Computed values

r2SCAN meta-GGA run on AlFe₂GaH₁₂K₂ in C2, monoclinic finished: mixing enthalpy with respect to P312 KFeAlH₆ and P312 KFeGaH₆ = -0.218 meV atom⁻¹